Relaxed structures from a DFT study of interstitial N near the interface of amorphous HfO2 on amorphous In3GaZn2O8

They can include metastable forms and reference structures, such as a clean host or a free molecule. Learned potentials proposed many of the starting structures, and made any amorphous part.

A periodic cell (Ga10Hf40In30NO160Zn20, net moment 1 μB), relaxed in r2SCAN:
261
Lattice="11 0 0 0 11 0 0 0 26.6804" pbc="T T T"
N 6.102 7.626 0.087
In 1.771 9.224 0.195
O 4.337 5.528 0.33
O 4.873 0.102 0.586
Ga 0.895 4.1 0.734
O 3.514 8.22 0.716
O 10.52 5.398 0.907
In 9.653 1.894 0.96
Zn 5.072 1.945 1.082
O 0.502 7.75 1.09
O 7.414 9.683 1.374
O 7.041 5.392 1.594
O 8.977 7.409 1.771
Zn 7.061 7.603 1.796
In 9.702 9.444 1.786
In 1.919 0.967 1.921
O 0.617 2.626 1.913
O 0.757 10.201 1.863
O 1.979 5.064 1.977
In 4.791 9.577 1.995
In 3.736 6.492 2.068
Zn 7.228 0.42 2.253
O 3.588 2.217 2.403
In 8.952 5.262 2.381
Ga 0.801 6.473 2.421
O 9.241 0.421 2.467
O 6.446 2.301 2.49
Zn 5.977 4.145 2.524
O 9.175 3.194 2.789
O 5.341 7.706 2.851
O 3.116 10.481 2.988
Zn 3.046 3.842 3.3
O 2.193 7.365 3.279
O 4.63 5.056 3.498
O 5.801 10.758 3.53
O 10.595 5.904 3.687
In 1.565 9.258 3.714
Zn 4.267 0.936 3.83
O 10.328 9.13 3.904
Zn 7.766 2.442 3.973
In 0.031 3.404 4.005
O 0.697 1.304 4.278
O 7.961 5.65 4.282
In 9.962 0.155 4.524
In 9.29 7.397 4.637
In 5.771 6.615 4.703
O 1.893 3.955 4.807
O 7.32 8.142 4.76
O 8.019 0.706 4.945
In 6.65 9.961 5.309
O 3.517 1.378 5.493
O 7.066 3.115 5.681
O 9.818 3.663 5.66
O 3.856 6.926 5.719
O 1.859 9.297 5.777
Ga 8.118 4.663 5.877
In 1.554 1.182 6.233
In 2.626 5.279 6.235
O 4.758 9.724 6.321
O 6.34 5.535 6.376
O 10.671 0.054 6.528
O 9.896 7.944 6.545
Ga 3.365 8.486 6.55
Ga 4.272 0.428 6.896
Zn 5.512 3.604 6.877
In 7.64 1.438 6.968
Zn 0.316 9.181 6.975
O 7.468 10.359 7.196
O 5.58 1.586 7.416
O 3.839 4.244 7.512
O 8.826 5.312 7.482
O 1.022 5.551 7.476
In 10.595 3.991 7.681
O 2.743 0.312 7.887
O 0.867 2.272 7.929
Ga 9.147 7.063 7.937
O 9.09 2.335 8.09
Zn 6.368 6.072 8.189
O 2.868 8.103 8.292
In 10.329 0.587 8.569
O 7.54 7.573 8.746
O 6.339 4.086 8.807
O 0.508 9.764 8.862
Zn 1.471 6.739 8.976
In 7.034 9.692 9.093
O 10.416 7.035 9.282
Zn 5.422 1.325 9.428
Zn 2.135 1.959 9.365
In 2.646 9.822 9.515
In 4.318 4.468 9.567
O 4.976 10.391 9.586
O 7.293 1.196 9.696
In 8.028 3.368 9.748
O 9.063 10.037 9.729
O 10.06 4.249 9.807
O 5.278 6.436 9.826
O 3.99 2.45 9.894
O 2.648 5.651 10.235
Ga 10.517 8.805 10.257
O 10.441 1.211 10.523
O 2.314 0.469 10.739
O 1.336 8.011 10.718
Ga 9.807 5.919 10.778
In 7.011 7.075 11.008
In 3.75 7.217 11.076
In 8.538 0.571 11.25
O 1.654 2.972 11.197
O 8.009 5.27 11.16
O 6.65 9.105 11.168
O 9.169 7.671 11.332
In 10.606 3.043 11.599
O 3.544 9.17 11.589
Ga 5.151 10.139 11.558
O 8.492 2.7 11.762
Zn 0.77 0.394 11.859
In 3.559 1.931 11.941
O 4.052 4.084 12.092
In 2.028 4.802 12.114
O 10.809 9.701 12.078
O 5.434 0.9 12.225
O 10.869 5.257 12.184
O 5.375 6.779 12.53
In 1.337 8.349 12.793
Zn 8.053 4.225 12.894
O 8.074 10.711 13.044
In 9.129 8.807 13.102
O 10.8 1.516 13.156
O 2.568 6.593 13.212
Ga 4.981 5.119 13.257
O 2.59 1 13.569
O 5.199 9.863 13.67
O 6.397 4.108 13.781
O 10.7 7.518 13.889
O 1.209 3.929 13.961
O 7.711 7.695 14.045
Zn 5.858 8.055 13.978
Hf 6.354 0.427 14.214
Zn 3.373 10.374 14.335
O 9.195 4.602 14.41
Hf 10.969 5.599 14.385
Zn 9.753 0.725 14.674
Hf 1.16 2.034 14.696
O 2.232 8.777 14.682
O 4.315 5.301 14.999
O 5.189 1.938 15.071
Hf 3.127 6.985 15.347
O 8.061 0.426 15.404
O 0.459 10.946 15.37
Zn 8.28 6.723 15.55
O 10.405 2.427 15.678
O 4.883 7.982 15.662
Hf 5.817 3.895 15.754
O 1.474 5.914 15.847
O 2.441 2.406 16.226
O 5.83 10.771 16.172
O 9.983 5.962 16.266
O 3.089 10.743 16.284
O 7.476 2.797 16.374
Hf 9.233 3.881 16.433
O 6.965 5.44 16.366
Hf 1.345 9.739 16.649
Hf 4.329 1.223 16.834
O 7.623 7.949 17.027
Hf 5.793 8.944 17.193
Hf 7.771 0.916 17.327
O 4.673 3.399 17.331
O 2.502 7.835 17.286
O 10.788 8.297 17.361
O 0.1 4.106 17.605
Hf 0.629 6.429 17.668
O 9.468 10.685 17.656
Hf 1.976 3.314 17.919
O 8.596 4.635 18.236
O 5.926 1.269 18.312
O 9.198 2.061 18.305
Hf 7.054 6.024 18.334
Hf 9.023 8.807 18.317
O 5.29 7.384 18.409
O 4.466 9.898 18.517
O 7.208 10.022 18.512
O 1.264 10.661 18.459
O 3.34 1.888 18.658
O 2.169 5.183 18.704
O 0.852 2.115 19.12
Hf 10.45 0.552 19.246
O 5.964 4.817 19.336
Hf 3.574 8.137 19.333
Hf 5.229 2.996 19.427
Hf 10.016 3.671 19.451
O 10.647 5.864 19.504
O 8.325 7.184 19.472
O 1.45 7.703 19.702
Hf 2.49 0.634 20.035
O 9.981 9.481 19.989
Hf 5.896 10.688 20.044
O 6.8 2.431 20.516
Hf 1.501 5.775 20.629
O 3.598 6.586 20.644
O 4.497 1.017 20.706
O 2.706 9.678 20.707
O 9.804 1.937 20.779
O 8.721 4.485 20.79
O 5.08 9.032 20.908
O 0.636 0.163 20.985
O 0.509 3.978 21.004
O 4.252 3.69 21.101
Hf 9.262 6.355 21.139
Hf 0.685 9.059 21.169
O 7.338 10.679 21.374
O 2.299 1.907 21.646
O 0.07 6.964 21.872
Hf 7.434 3.48 22.018
Hf 0.36 2.139 22.051
O 8.008 7.648 22.066
Hf 4.372 5.469 22.175
O 6.391 5.232 22.32
O 2.237 5.636 22.516
Hf 4.114 2.113 22.616
Hf 3.875 9.123 22.57
Hf 8.232 9.57 22.668
O 1.937 8.524 22.774
O 10.245 9.407 22.767
O 4.222 0 23.108
O 8.822 5.419 23.128
O 6.059 2.438 23.246
O 4.796 7.383 23.288
O 8.611 2.72 23.54
O 3.94 4.043 23.566
O 0.648 0.666 23.696
O 0.308 3.218 23.783
Hf 7.233 6.631 23.755
Hf 1.328 6.847 23.812
O 7.327 8.657 24.263
O 8.657 10.855 24.298
O 3.2 1.809 24.525
Hf 9.646 4.22 24.618
Hf 10.546 10.259 24.66
O 3.551 9.194 24.842
O 5.723 5.699 24.91
O 10.905 5.907 24.904
O 6.118 0.261 24.984
Hf 7.141 2.076 24.973
O 2.77 6.244 25.056
Hf 1.148 1.908 25.249
O 0.589 8.465 25.209
Hf 4.099 0.09 25.264
Hf 3.952 4.194 25.544
O 8.385 6.376 25.519
Hf 4.406 7.33 25.531
O 8.06 3.707 25.821
Hf 7.482 10.061 25.975
O 5.427 2.876 26.072
O 10.811 0.611 26.173
O 10.649 3.163 26.206
O 5.794 8.832 26.217
O 2.225 3.467 26.278
O 9.395 9.163 26.271
Zn 6.901 5.193 26.398
Hf 10.09 7.124 26.364
O 2.327 0.312 26.465
O 7.937 1.044 26.664

A periodic cell (Ga10Hf40In30NO160Zn20, net moment 1 μB), relaxed in r2SCAN:
261
Lattice="11 0 0 0 11 0 0 0 26.6804" pbc="T T T"
In 1.719 9.245 0.235
O 4.234 5.747 0.262
O 5.086 0.02 0.518
Ga 0.806 4.062 0.747
O 3.461 8.261 0.726
O 10.484 5.364 0.919
In 9.622 1.784 0.957
N 6.691 5.599 1.024
Zn 5.222 1.895 1.058
O 0.41 7.774 1.124
Zn 6.918 7.519 1.468
O 7.452 9.598 1.489
O 8.882 7.29 1.626
In 9.672 9.35 1.787
In 1.951 0.959 1.939
O 0.625 2.58 1.909
O 7.069 4.568 1.888
In 4.815 9.509 1.945
O 0.737 10.21 1.901
O 1.938 5.049 1.972
In 3.709 6.485 2.098
O 3.639 2.207 2.41
In 8.967 5.261 2.449
Ga 0.775 6.475 2.421
Zn 7.247 0.249 2.479
O 9.25 0.359 2.497
O 6.383 2.039 2.697
O 9.233 3.154 2.798
O 5.341 7.643 2.828
O 3.144 10.46 2.938
Zn 5.737 3.757 3.058
Zn 2.931 3.802 3.257
O 2.17 7.351 3.285
O 4.527 5.038 3.597
O 5.76 10.571 3.618
O 10.589 5.932 3.713
In 1.583 9.26 3.705
Zn 4.319 0.882 3.821
O 10.309 9.063 3.893
Zn 7.902 2.386 3.983
In 0.022 3.328 4.023
O 0.709 1.251 4.282
O 7.967 5.676 4.306
In 9.985 0.078 4.539
In 5.769 6.627 4.702
In 9.284 7.382 4.72
O 1.862 3.904 4.828
O 7.313 8.093 4.932
O 8.038 0.649 4.958
In 6.637 9.913 5.406
O 3.531 1.331 5.479
O 7.032 3.104 5.611
O 9.777 3.626 5.655
O 3.849 6.927 5.728
O 1.869 9.307 5.767
Ga 8.088 4.652 5.875
In 1.565 1.181 6.238
In 2.621 5.268 6.215
O 6.308 5.496 6.371
O 4.761 9.702 6.427
O 10.684 0.043 6.539
O 9.919 7.969 6.593
Ga 3.357 8.479 6.565
Ga 4.268 0.426 6.917
In 7.632 1.45 6.948
Zn 5.494 3.596 6.885
Zn 0.356 9.184 7.008
O 7.489 10.381 7.246
O 5.58 1.592 7.42
O 3.813 4.229 7.511
O 8.827 5.33 7.453
O 1.012 5.545 7.455
In 10.58 3.99 7.675
O 2.735 0.324 7.903
O 0.853 2.273 7.923
Ga 9.14 7.07 7.956
O 9.069 2.337 8.086
Zn 6.358 6.071 8.18
O 2.826 8.105 8.295
In 10.308 0.584 8.568
O 6.334 4.089 8.802
O 7.526 7.568 8.751
O 0.505 9.776 8.885
Zn 1.457 6.725 8.97
In 7.027 9.693 9.123
O 10.414 7.027 9.293
Zn 5.423 1.328 9.44
Zn 2.125 1.961 9.361
In 2.642 9.822 9.53
In 4.306 4.47 9.564
O 4.971 10.397 9.603
O 7.288 1.206 9.725
O 9.057 10.034 9.746
In 8.013 3.36 9.761
O 10.041 4.248 9.801
O 5.261 6.438 9.822
O 3.985 2.452 9.889
O 2.635 5.651 10.228
Ga 10.514 8.803 10.268
O 10.434 1.218 10.517
O 2.31 0.475 10.742
O 1.33 8.011 10.726
Ga 9.793 5.914 10.783
In 6.996 7.067 11.012
In 3.734 7.213 11.088
O 1.648 2.976 11.189
O 7.995 5.263 11.164
O 6.638 9.097 11.182
In 8.543 0.573 11.267
O 9.155 7.665 11.333
In 10.602 3.044 11.599
O 3.537 9.171 11.594
Ga 5.144 10.14 11.574
O 8.493 2.7 11.776
Zn 0.763 0.391 11.851
In 3.555 1.934 11.936
O 4.049 4.088 12.083
In 2.022 4.804 12.11
O 10.797 9.702 12.081
O 5.428 0.906 12.233
O 10.861 5.251 12.18
O 5.37 6.779 12.532
In 1.332 8.355 12.796
Zn 8.039 4.222 12.903
O 10.8 1.508 13.149
In 9.118 8.8 13.102
O 8.065 10.702 13.051
O 2.571 6.598 13.196
Ga 4.972 5.119 13.257
O 2.592 0.997 13.562
O 5.199 9.865 13.672
O 6.384 4.109 13.792
O 10.697 7.516 13.882
O 1.212 3.93 13.953
O 7.706 7.686 14.047
Zn 5.857 8.055 13.982
Hf 6.348 0.438 14.217
Zn 3.37 10.375 14.332
O 9.192 4.599 14.406
Hf 10.967 5.599 14.379
Zn 9.763 0.714 14.677
Hf 1.164 2.033 14.684
O 2.232 8.779 14.676
O 4.3 5.305 14.994
O 5.181 1.943 15.084
Hf 3.127 6.997 15.346
O 8.06 0.459 15.397
O 0.465 10.94 15.37
Zn 8.275 6.719 15.557
O 10.415 2.424 15.659
O 4.885 7.987 15.667
Hf 5.797 3.909 15.765
O 1.478 5.917 15.832
O 2.446 2.381 16.215
O 5.838 10.777 16.172
O 9.988 5.967 16.25
O 3.099 10.73 16.282
O 7.462 2.821 16.372
Hf 9.241 3.869 16.419
O 6.925 5.47 16.367
Hf 1.351 9.743 16.662
Hf 4.321 1.216 16.841
O 7.63 7.963 17.028
Hf 5.799 8.952 17.195
Hf 7.77 0.936 17.318
O 4.625 3.423 17.335
O 2.493 7.838 17.281
O 10.79 8.303 17.366
O 0.129 4.121 17.576
O 9.464 10.699 17.645
Hf 0.636 6.432 17.651
Hf 2.012 3.329 17.897
O 9.227 2.096 18.229
O 8.615 4.665 18.197
O 5.923 1.291 18.307
Hf 7.064 6.035 18.332
Hf 9.027 8.823 18.318
O 5.297 7.404 18.421
O 4.477 9.919 18.513
O 7.211 10.043 18.517
O 1.273 10.681 18.463
O 3.344 1.89 18.665
O 2.177 5.193 18.705
O 0.88 2.149 19.109
Hf 10.469 0.576 19.213
O 5.965 4.828 19.322
Hf 5.216 3.018 19.432
Hf 10.04 3.688 19.414
Hf 3.591 8.16 19.358
O 10.668 5.878 19.488
O 8.336 7.202 19.472
O 1.472 7.726 19.729
O 9.989 9.5 19.985
Hf 5.886 10.723 20.029
Hf 2.478 0.688 20.078
O 6.807 2.449 20.489
Hf 1.518 5.782 20.626
O 3.614 6.586 20.64
O 4.494 1.053 20.718
O 9.803 1.95 20.682
O 8.696 4.508 20.703
O 2.696 9.721 20.72
O 5.064 9.064 20.898
O 0.612 0.194 20.995
O 0.463 3.998 21.031
O 4.26 3.71 21.121
Hf 9.284 6.348 21.116
Hf 0.682 9.082 21.174
O 7.316 10.68 21.384
O 2.271 1.932 21.709
O 0.084 6.984 21.864
Hf 7.482 3.489 21.975
Hf 0.28 2.144 22.073
O 8.022 7.618 22.071
Hf 4.385 5.521 22.217
O 6.402 5.213 22.349
O 2.239 5.644 22.516
Hf 4.126 2.164 22.631
Hf 3.871 9.167 22.571
Hf 8.193 9.53 22.646
O 1.928 8.585 22.811
O 10.208 9.393 22.782
O 4.193 0.056 23.112
O 8.856 5.353 23.056
O 6.182 2.365 23.234
O 8.915 2.591 23.231
O 4.748 7.418 23.235
O 4.004 4.056 23.597
O 0.573 0.663 23.718
O 0.433 3.244 23.81
Hf 7.261 6.602 23.777
Hf 1.315 6.876 23.797
O 7.259 8.659 24.248
O 8.613 10.905 24.243
O 3.177 1.841 24.54
Hf 9.729 4.197 24.515
Hf 7.53 1.684 24.635
Hf 10.496 10.224 24.681
O 6.132 0.186 24.905
O 5.697 5.831 24.893
O 10.936 5.881 24.913
O 3.694 9.231 24.86
O 2.778 6.327 24.997
O 0.565 8.482 25.234
Hf 4.128 0.143 25.254
Hf 1.152 1.874 25.261
O 8.03 3.503 25.418
O 8.416 6.308 25.433
Hf 3.793 4.306 25.563
Hf 4.459 7.4 25.559
Zn 6.652 4.591 26.106
Hf 7.274 9.899 26.075
O 10.846 0.525 26.204
O 10.565 3.09 26.198
O 9.28 9.127 26.227
O 5.237 3.099 26.261
O 2.124 3.504 26.269
Hf 10.018 7.08 26.357
O 2.392 0.321 26.509
O 5.989 8.356 26.537
O 7.926 0.969 26.615

A periodic cell (Ga10Hf40In30NO160Zn20, charge +1), relaxed in r2SCAN:
261
Lattice="11 0 0 0 11 0 0 0 26.6804" pbc="T T T"
Zn 6.832 4 0.07
O 4.496 5.591 0.242
In 1.69 9.278 0.301
O 5.044 10.993 0.491
O 3.392 8.145 0.677
Ga 0.812 4.064 0.755
O 10.544 5.398 0.944
In 9.627 1.759 0.975
Zn 6.826 7.055 1.1
Zn 5.072 1.792 1.191
O 0.306 7.834 1.185
O 8.73 7.23 1.474
O 7.412 9.681 1.454
O 7.054 4.846 1.769
In 9.561 9.297 1.805
O 0.631 2.605 1.922
O 2.022 5.077 1.901
In 4.99 9.411 1.87
O 0.701 10.233 1.93
In 1.913 0.94 2.002
In 3.686 6.47 2.125
In 8.933 5.237 2.429
Ga 0.751 6.449 2.391
Zn 7.247 0.309 2.479
O 9.249 0.338 2.496
O 3.589 2.128 2.486
O 6.434 2.113 2.612
O 5.463 7.474 2.63
O 9.221 3.133 2.795
O 3.181 10.325 2.836
Zn 5.904 3.905 2.937
Zn 2.986 3.769 3.293
O 2.135 7.325 3.275
O 4.541 5.008 3.573
O 5.769 10.551 3.59
O 10.55 5.928 3.678
In 1.567 9.236 3.691
Zn 4.238 0.712 3.855
O 10.26 9.031 3.876
Zn 7.88 2.397 4.007
In 0.014 3.319 4.029
O 0.715 1.228 4.266
O 7.953 5.639 4.32
In 9.974 0.059 4.53
In 5.801 6.592 4.664
In 9.263 7.352 4.738
O 1.848 3.954 4.792
O 7.293 8.087 4.89
O 8.028 0.646 4.954
In 6.644 9.91 5.4
O 3.5 1.292 5.481
O 7.04 3.092 5.645
O 9.783 3.62 5.661
O 3.858 6.939 5.66
O 1.859 9.309 5.748
Ga 8.087 4.637 5.902
In 1.546 1.125 6.248
In 2.627 5.284 6.205
O 6.306 5.499 6.375
O 4.757 9.706 6.397
O 10.667 0.022 6.529
Ga 3.361 8.476 6.537
O 9.908 7.954 6.596
Ga 4.263 0.417 6.932
Zn 5.491 3.595 6.889
In 7.626 1.436 6.968
Zn 0.352 9.163 7.008
O 7.487 10.366 7.243
O 5.569 1.587 7.421
O 1.016 5.542 7.447
O 3.813 4.245 7.505
O 8.834 5.316 7.47
In 10.594 3.978 7.679
O 2.731 0.299 7.913
O 0.853 2.25 7.92
Ga 9.143 7.057 7.97
O 9.075 2.333 8.088
Zn 6.345 6.075 8.181
O 2.819 8.099 8.261
In 10.303 0.576 8.569
O 6.33 4.088 8.805
O 7.529 7.561 8.757
O 0.5 9.77 8.877
Zn 1.464 6.719 8.964
In 7.027 9.685 9.124
O 10.426 7.025 9.299
Zn 5.421 1.324 9.444
Zn 2.125 1.943 9.362
In 2.635 9.801 9.537
In 4.302 4.469 9.564
O 4.972 10.388 9.602
O 7.288 1.205 9.709
O 9.056 10.032 9.746
In 8.016 3.368 9.756
O 10.052 4.248 9.803
O 5.261 6.439 9.826
O 3.981 2.449 9.884
O 2.635 5.656 10.234
Ga 10.516 8.804 10.27
O 10.437 1.211 10.519
O 2.315 0.464 10.748
O 1.35 8.031 10.719
Ga 9.803 5.914 10.788
In 7.002 7.067 11.01
In 3.743 7.212 11.098
O 1.655 2.973 11.195
O 8.004 5.265 11.162
O 6.645 9.098 11.188
In 8.537 0.576 11.259
O 9.165 7.667 11.337
In 10.607 3.042 11.588
O 3.546 9.169 11.612
Ga 5.149 10.139 11.574
O 8.496 2.701 11.77
Zn 0.764 0.394 11.852
In 3.558 1.932 11.934
O 4.055 4.091 12.079
In 2.027 4.804 12.113
O 10.803 9.704 12.084
O 5.434 0.905 12.23
O 10.868 5.252 12.188
O 5.38 6.782 12.537
In 1.343 8.366 12.798
Zn 8.057 4.225 12.898
O 8.071 10.712 13.049
In 9.124 8.807 13.103
O 10.816 1.523 13.153
Ga 4.985 5.117 13.248
O 2.576 6.607 13.207
O 2.607 1.008 13.575
O 5.207 9.872 13.685
O 6.4 4.113 13.785
O 10.708 7.523 13.885
O 1.23 3.949 13.966
Zn 5.864 8.061 13.984
O 7.714 7.702 14.062
Hf 6.358 0.443 14.212
Zn 3.38 10.382 14.338
O 9.194 4.619 14.413
Hf 10.974 5.609 14.382
Zn 9.768 0.74 14.667
Hf 1.18 2.05 14.686
O 2.233 8.788 14.695
O 4.312 5.309 14.987
O 5.189 1.951 15.085
Hf 3.14 6.995 15.338
O 8.073 0.456 15.395
O 0.472 10.966 15.377
Zn 8.278 6.722 15.56
O 10.427 2.445 15.662
O 4.889 7.995 15.673
Hf 5.815 3.916 15.753
O 1.487 5.936 15.849
O 2.463 2.407 16.224
O 5.852 10.792 16.186
O 9.992 5.974 16.265
O 3.108 10.744 16.294
O 7.475 2.822 16.367
Hf 9.245 3.879 16.421
O 6.932 5.474 16.379
Hf 1.353 9.76 16.649
Hf 4.333 1.234 16.84
O 7.63 7.965 17.041
Hf 5.808 8.962 17.198
Hf 7.777 0.936 17.312
O 4.673 3.444 17.347
O 2.518 7.852 17.313
O 10.799 8.313 17.364
O 0.119 4.126 17.596
O 9.473 10.7 17.65
Hf 0.628 6.439 17.655
Hf 2 3.337 17.906
O 9.23 2.093 18.24
O 8.6 4.66 18.212
O 5.936 1.303 18.316
Hf 7.06 6.044 18.344
Hf 9.034 8.827 18.318
O 5.288 7.416 18.422
O 4.482 9.927 18.537
O 7.219 10.048 18.525
O 1.285 10.681 18.471
O 3.354 1.914 18.668
O 2.169 5.201 18.716
O 0.886 2.144 19.118
Hf 10.471 0.574 19.22
Hf 3.546 8.172 19.285
Hf 5.235 3.04 19.416
Hf 10.024 3.685 19.422
O 5.967 4.874 19.4
O 10.662 5.88 19.498
O 8.336 7.209 19.48
O 1.439 7.731 19.729
O 9.988 9.499 19.997
Hf 5.91 10.739 20.038
Hf 2.482 0.695 20.062
O 6.812 2.48 20.5
Hf 1.509 5.788 20.629
O 3.593 6.626 20.607
O 4.505 1.071 20.717
O 9.811 1.948 20.69
O 8.69 4.52 20.721
O 2.706 9.718 20.718
O 0.625 0.194 21.002
O 0.461 4.004 21.041
O 5.111 9.109 20.959
O 4.245 3.73 21.093
Hf 9.304 6.354 21.11
Hf 0.684 9.083 21.181
O 7.357 10.718 21.382
O 2.274 1.948 21.698
O 0.101 6.967 21.891
Hf 7.467 3.519 21.991
Hf 0.288 2.15 22.071
Hf 4.389 5.551 22.125
O 8.048 7.617 22.09
O 6.388 5.251 22.466
O 2.279 5.64 22.524
Hf 3.856 9.215 22.542
Hf 4.135 2.183 22.584
Hf 8.201 9.542 22.641
O 1.928 8.567 22.815
O 10.216 9.385 22.789
O 4.127 0.115 23.12
O 8.887 5.371 23.059
O 6.172 2.36 23.215
O 8.904 2.615 23.218
O 4.645 7.412 23.279
O 4.09 4.104 23.56
O 0.6 0.658 23.732
O 0.415 3.241 23.822
Hf 7.343 6.613 23.794
Hf 1.348 6.85 23.815
O 8.633 10.904 24.224
O 7.27 8.653 24.251
Hf 9.716 4.199 24.526
Hf 7.538 1.663 24.593
O 3.215 1.985 24.568
Hf 10.513 10.206 24.68
O 3.639 9.327 24.842
O 6.128 0.178 24.87
O 10.934 5.887 24.903
O 5.703 6.016 25.073
O 2.785 6.252 25.105
Hf 4.129 0.239 25.264
Hf 1.111 1.872 25.284
O 0.597 8.473 25.262
O 7.997 3.494 25.388
Hf 3.783 4.115 25.478
O 8.418 6.272 25.459
Hf 4.329 7.562 25.489
Hf 7.272 9.924 26.077
O 10.82 0.523 26.206
O 10.542 3.1 26.217
O 9.275 9.126 26.202
O 5.18 2.93 26.312
O 2.097 3.498 26.263
Hf 10.024 7.095 26.352
O 2.368 0.358 26.493
N 5.901 5.725 26.484
O 5.894 8.45 26.526
O 7.929 1.002 26.573
